First-principles data

TaAu2 (Cmmm) by SevenNet-0 (machine-learned potential) => lowest optical-branch frequency at the BZ center (negative for an imaginary mode) 38.35 1/cm
CsSnH (P21/m) by BEEF-vdW => lowest optical-branch frequency at the BZ center (negative for an imaginary mode) 42.04 1/cm
La2Ir4GaGe3 (P-4m2) by PBEsol => lowest optical-branch frequency at the BZ center (negative for an imaginary mode) 56.15 1/cm
NbMo8 (I4/mmm) by MACE-MPA-0 (machine-learned potential) => lowest optical-branch frequency at the BZ center (negative for an imaginary mode) 137.1 1/cm
TiNbV2N4 (P4/mmm) by PET-OMat-S (machine-learned potential) => lowest optical-branch frequency at the BZ center (negative for an imaginary mode) -113.8 1/cm
MnPtPdCu (F-43m) by HSE06 (remark: not the ground state) => lowest optical-branch frequency at the BZ center (negative for an imaginary mode) 131.6 1/cm
ScHfRuIn (P4mm) by PBEsol => lowest optical-branch frequency at the BZ center (negative for an imaginary mode) 101.0 1/cm
CsRbBi3 (Fmmm) by PET-OMAD-S (machine-learned potential) => lowest optical-branch frequency at the BZ center (negative for an imaginary mode) 21.48 1/cm